Computed values

LDA predicts that (Al, F) co-doped anatase TiO2 (2 Al_Ti + 2 F_O in 8 f.u.) (lowest-energy config. found, stress σ = 0, s.g. P2221, ideal anatase axes a ≤ b) (remark: the same calculation in r2SCAN+rVV10 missed its lab check) has a soft-mode frequency ωs in the a direction of 239 1/cm, an ω_soft (E ∥ b) of 239 1/cm, a soft phonon frequency for polarization along c of 301 1/cm, a Δε_soft/ε_ion along a of 0.13, a soft-mode share of the b-axis lattice permittivity of 0.13 and a ratio of the soft-mode dielectric strength to the ionic permittivity along c of 0.22.

LDA on r²SCAN+rVV10 geometries predicts that the Al(111)/w-AlN(0001)/Al(111) capacitor in short circuit (thickness = 10 cation planes, misfit strain applied to the fcc Al electrodes, abrupt interfaces and a single domain assumed) (remark: not checked against measurements; an electrode reconstructed) has an electric field in the film perpendicular to the interfaces (positive in the polarisation direction) of 0.3 MV/cm.

r²SCAN predicts that a Zn atom (bonded to 4 O; 3.93 Å from the defect) (the higher in coupling of 2 such) at an O vacancy holding one H (charge +1; as H on metal; the missing O was bonded to 1 In, 1 Ga and 2 Zn; nearest metals Zn at 1.6 Å, In at 2.2 Å, Zn at 2.6 Å, Ga at 3.1 Å and In at 3.4 Å) in amorphous InGaZnO4 generated with a cooling rate of 270 K/ps (remark: such values missed their lab check; a learned potential made the glass; includes a lasting rearrangement of the glass) has a nuclear quadrupole coupling constant C_Q of ⁶⁷Zn of 33.3 MHz and an asymmetry parameter of the nuclear quadrupole interaction of 0.54.

GGA-PBEsol gives layered hexagonal (held flat) Al0.75Sc0.25N with Zn on 6.25% of the cation sites and compensating vacancies on 2.08% of the N sites (stress-free, one quasi-random Al33Sc12Zn3N47 cell) (remark: not checked against measurements) a unit-cell dimension a of 3.424 Å and a lattice parameter c of 4.235 Å.

a collision-limit estimate on ωB97M(2)//PBE0-D3(BJ) with Lindemann falloff predicts that the gas-phase reaction AlCl2F → AlClF + Cl (remark: not checked against measurements) has a decadic logarithm of the maximum rate coefficient in s⁻¹ at 300 °C in 100 Pa of N2 of -29.8.

a collision-limit estimate on PBE0-D3(BJ) with Lindemann falloff predicts that the gas-phase reaction Ir(EtCp)(CO)2 → Ir(CO)2 + EtCp (remark: not checked against measurements; spin-orbit coupling is treated only roughly) has a decadic logarithm of the maximum rate coefficient in s⁻¹ at 300 °C in 100 Pa of N2 of -15.9.

HSE06 on r²SCAN geometries predicts that a Zn atom (with a share of the trapped electrons; neighbours O at 1.95, 2.08 and 2.08 Å; nearest metal Ga at 2.38 Å; 2.48 Å from the defect) at interstitial H (charge -1; as a hydroxyl; nearest metals Zn at 2.4 Å, Zn at 2.5 Å, Ga at 2.5 Å, Zn at 2.8 Å and In at 3.1 Å) in amorphous In-Ga-Zn oxide (In:Ga:Zn = 1:3:2) (remark: such values missed their lab check; a learned potential made the glass; metals trap two of the electrons, and in HSE06 such forms are almost never as stable as charge +1; includes a lasting rearrangement of the glass) has a nuclear quadrupole coupling constant C_Q of ⁶⁷Zn of 35.9 MHz and an asymmetry parameter of the nuclear quadrupole interaction of 0.13.

HSE gives a technetium interstitial defect (Tc_i) in diamond cubic Si (space group Fd-3m, #227) (charge -1, spin 1, about Td symmetry, nucleus: Si with 4 Si at 2.31 to 2.38 Å and 1 Tc at 2.46 Å, 2.46 Å from the atom with the most spin, mean of 4 alike) (remark: sensitive to the k-mesh; the isotropic part lacks core polarization) a weakest principal silicon-29 hyperfine coupling of 3.07 MHz, a ²⁹Si principal hyperfine coupling constant (intermediate in magnitude) of -10.1 MHz and a ²⁹Si A-tensor eigenvalue of greatest magnitude of -10.1 MHz.

GGA-PBEsol gives a 4-atom Pt cluster on bare MgO(100) (lowest form found, unreacted with the surface) (remark: the same calculation in r2SCAN+rVV10 missed its lab check) an average adatom–adatom binding energy per atom of the cluster, isolated-adatom reference (positive = attractive) of 1.29 eV, a binding energy of one atom to the rest of the adsorbed cluster, relative to an isolated adatom (positive if bound) of 2.02 eV, an E_f/atom, referenced to the bulk metal of 2.23 eV and an energy to split into supported clusters of 2 and 2 atoms of 3.43 eV.

CCSD(T)//ωB97X-D3(BJ) predicts that gaseous MoCl3Br2 (name: dibromotrichloromolybdenum) (remark: not checked against measurements; a large triples correction) has an ionisation energy (vertical) of 8.97 eV.

PBE0-D3(BJ) gives gaseous SnMe2Cl2 a central-atom-to-ligand Sn-C distance of 2.121 Å, a central-atom-to-ligand Sn-Cl distance of 2.337 Å, an IAO charge on the central Sn of 1.28 e and a net Bader charge on the Sn center of 1.80 e.

transition-state theory on ωB97M-V//r²SCAN+rVV10 predicts that the reaction [C5H7O2]* + HfCp2Cl2 → Cl* + [C5H7O2]Hf(C5H5)2Cl* (HfCp2Cl2 = dichlorobis(cyclopentadienyl)hafnium) at a full inhibitor layer of acetylacetone (enol) (bound by Hacac + OH* → C5H7O2* + H2O; 3.3 per nm²) on amorphous HfO2 with 6.7×10¹⁴ OH/cm² (1.19 nm² surface unit cell, gas-phase pressure of 10 Pa) (remark: not checked against measurements; from a constrained structure, not a true saddle; one patch of a glass that a learned potential made; the product can fall back, so it assumes a further step that takes 1 s; with estimated vibrations) has a log₁₀ of the net reaction rate per surface site (s⁻¹) at 150 °C, side reactions ignored of -16.1, a log₁₀ of the net reaction rate per surface site (s⁻¹) at 250 °C, side reactions ignored of -13.3 and a log₁₀ of the net reaction rate per surface site (s⁻¹) at 350 °C, side reactions ignored of -12.9.

HSE gives a carbon interstitial defect (C_i) in rutile (TiO2) (μi = μi(pure element) for every species) (remark: a lower state may be missing; not checked against measurements) a formation energy with the Fermi level at midgap of -1.82 eV, an equilibrium charge state for a mid-gap Fermi level of 4 e, a defect formation energy at the valence band maximum (q = +4) of -8.64 eV and a defect formation energy at the valence band maximum (q = +3) of -5.62 eV.

ωB97X-D3(BJ) gives gaseous Rh(SiH3)2(acac) (acac: acetylacetonate) (remark: a species has a lower, rearranged form) a μ of 2.16 D.

ωB97M-V/SMD//B3LYP-D4 gives Si-H bond oxidation by HO2⁻ in water (Si cluster model Si(SiH3)2F-H) (extra explicit H2O: 3, etchant: 1 mol/L, reaction type: multistep oxidation) (remark: this method missed its lab check; no saddle was found, so a constrained structure stands in for it) a Gibbs free energy change at 25 °C from the separated reactants to transition state 1 (Si-O bond-forming step) of 16.2 kJ mol⁻¹.

LAK ΔSCF on r²SCAN geometries gives a metal with a share of the trapped electrons at interstitial H (charge -1; with two electrons trapped on metals) in amorphous mixed oxide of indium, gallium and zinc in the atomic proportions 1:3:6 (remark: not checked against measurements; a learned potential made the glass; without the cell's charged background, about 0.2 eV higher per unit of positive charge; some sites include a lasting rearrangement of the glass; most sites are probably less stable than at charge +1) an average Ga 2p chemical shift at 5 gallium sites from the mean gallium binding energy in the defect-free film of -0.41 eV, a min. ΔBE(Ga 2p) (5 Ga sites, vs. mean Ga BE of the defect-free film) of -0.52 eV and a highest gallium 2p binding-energy shift among the 5 sites occupied by gallium, with that element's mean in the defect-free film taken as zero of -0.31 eV.

GGA-PBEsol predicts that (Gd, Ta) co-doped monoclinic HfO2 (P21/c) with 3.12% Gd and 3.12% Ta on the cation sites (fully relaxed, single Hf30GdTaO64 SQS) (remark: not checked against measurements) has a pseudocubic short-axis length of 5.104 Å, an intermediate pseudocubic lattice constant of 5.185 Å and a longest pseudocubic axis of 5.275 Å.

optB88-vdW//rev-vdW-DF2 gives the reaction RuO(EtCp)* → Ru(EtCp)* + O* on Ru(0001) (remark: this method puts whole depositions too far uphill) an energy change of the surface reaction, each species adsorbed on its own of -0.61 eV.

PBE0-D3(BJ)//ωB97X-D3(BJ) gives the electron-induced heterolytic cleavage BH2(CO) → BH(CO)⁺ + H⁻ in the gas phase (remark: not checked against measurements) a minimum energy thermochemically required for the reaction at 0 K of 12.51 eV.

HSE predicts that a vacancy of O next to a vacancy of Si in HfSiO4 (space group I41/amd) (charge -1, spin 1/2, about C1 symmetry, nucleus: Hf with 8 O at 2.05 to 2.27 Å, 2.05 Å from the atom with the most spin) (remark: this charge is never the stable one; the isotropic part lacks core polarization) has a ¹⁷⁷Hf isotropic hyperfine parameter a_iso of -8.94 MHz and a ¹⁷⁷Hf anisotropic hyperfine parameter b (A∥ = a + 2b) of 2.68 MHz.

ωB97X-D3(BJ) predicts that gaseous Ru(dmae)⁻ (quintet, anion of: (2-dimethylaminoethoxo)ruthenium) has a zero-point energy correction of 3.896 eV.

rev-vdW-DF2 predicts that SiH3SiHSiH3 adsorbed on Si-terminated CoSi2(111) precovered with 16.1 Si per nm² (1.12 nm² cell) (remark: this method missed its lab check on clean surfaces; a bond is so stretched that an adsorbate may be little more than its pieces; an adsorbed state may be short-lived) has a shift in adsorption energy vs. the clean surface (positive if weaker) of 0.60 eV.

r²SCAN+rVV10 predicts that the reaction phenol → OPh* + H* (by O-H scission, opening one of the surface's Si-O bonds) on amorphous SiO2 with 4.1 OH per nm² (1.45 nm² cell) (remark: not checked against measurements; one patch of a glass that a learned potential made; the slab has a lower form) has an energy change of reaction from isolated reactants to adsorbed products of -0.89 eV.

a collision-limit estimate on PBE0-D3(BJ) gives the gas-phase reaction Hf(MeCp)2Me(OMe) → Hf(MeCp)Me(OMe) + MeCp (remark: not checked against measurements) an upper bound on log10(k∞/s⁻¹) at 200 °C of -19.5, an upper bound on log10(k∞/s⁻¹) at 300 °C of -12.3 and an upper bound on log10(k∞/s⁻¹) at 400 °C of -7.3.